{"compound": "amorphous SiO2 with 4.1 OH per nm²", "system": "tetrakis(dimethylamido)hafnium adsorbed on a full inhibitor layer of butylphosphonic acid (bound by BuPO3H2 + OH* → PC4H10O3* + H2O; 3.4 per nm²), 1.45 nm² cell", "method": "optB88-vdW//r2SCAN+rVV10", "remark": "not checked against measurements; one patch of a glass that a learned potential made; the slab has a lower form", "molecular adsorption energy (negative if bound) [eV]": -1.11}